First-principles data

| formula | symmetry | system | theory | remark | highest-frequency Γ mode without LO–TO splitting [cm⁻¹] |
|---|---|---|---|---|---|
| CdHg2BeS4 | Cm | - | MACE-MPA-0 (machine-learned potential) | without LO-TO splitting | 485 |
| SrZn2GaSi | I4mm | +1.6% uniaxial strain along [100] | HSE | without LO-TO splitting | 313 |